Computed values

- BaPdO$_3$(100) slab [C2/m], 19.5 Å film: r²SCAN specific surface energy 0.51 J m-2
- NaLi$_3$Ti$_4$Ir$_4$Sn$_4$ [P$\bar{4}$3m]: r²SCAN orientationally averaged effective hole mass (harmonic average) 0.810 m0, median optical transition energy 3.277 eV, excess enthalpy over a mechanical mixture of F$\bar{4}$3m LiTiIrSn and F$\bar{4}$3m NaTiIrSn 6.576 meV atom⁻¹
- Y2Sc5InN8 [R3m], neutral Y vacancy (site 2 of 2), 48-atom cell, from the pure elements: r2SCAN+rVV10 (remark: doubtful: it includes the strain energy of another functional's geometry) formation enthalpy 9.27 eV
- SrSnS$_3$ [R$\bar{3}$]: MACE-MPA-0+D3(BJ) (machine-learned potential) isotropic shear modulus μ (Hill approximation) 17.55 GPa, E$_{Hill}$ 47.66 GPa, C$_{11}$ 92.37 GPa, C$_{12}$ 57.48 GPa, C$_{13}$ 34.63 GPa, C$_{33}$ 74.08 GPa
- Zr$_4$CoPt(101) slab [P4/mcc], 4.1 Å film: DFT-LDA work function Φ 3.10 eV
- Ca2Au10AlGa [P-4m2]: revTPSS calculated energy band gap 0.00 eV
- A15 Nb3Al [Pm-3n], Pd substituting for Al, 1 in 16: r²SCAN a 5.183 Å, mean distance between the dopant and its 12 nearest neighbours 2.909 Å, relative variation of the volume per atom -0.058 %
- CaAl2Te4 [I422], Sb substituting for Te, 1 in 16: r²SCAN a 8.180 Å, c lattice constant 6.709 Å, mean distance between the dopant and its 2 nearest neighbours 2.674 Å, relative variation of the volume per atom -0.197 %
- ilmenite NiTiO3 [R-3]: GGA-PBEsol (remark: not the ground state) largest on-site spin moment 1.506 μB; vs lab value: ordered moment 2.25 μB (ilmenite, for Ni)
- Co3NiCu2 [P-6m2]: EAM (force field) isotropic shear modulus μ (Hill approximation) 64.34 GPa, E$_{Hill}$ 168.5 GPa, C$_{11}$ 246.9 GPa, C$_{12}$ 124.7 GPa, C$_{13}$ 76.72 GPa, C$_{33}$ 277.7 GPa
- MgAg$_2$TeSe$_4$ [Imma], neutral Mg vacancy defect (VMg), 32-atom cell: HSE density of states within about 0.4 eV of the Fermi energy 0.161 states/eV per atom
- AuBiTe, (001) surface slab, about 10 Å thick (on the ordered crystal's own axes), with In for the outermost Bi: HISS (remark: doubtful: the gap is so narrow that the bands may be crossed or inverted) calculated min. direct gap 0.385 eV